When the Ag_{Cu} defect in orthorhombic copper zinc silicon selenide (Cu₂ZnSiSe₄) (space group No. 31) (1 out of 8) is calculated with evGW0@r2SCAN, the calculated largest spacing between adjacent energy levels near the Fermi level is 1.223 eV and the calculated gap between the highest occupied and lowest unoccupied levels is 1.223 eV. Measurements on undoped Cu2ZnSiSe4 (wurtz-stannite, Pmn21) find a band gap of 2.2 eV (300 K, indirect).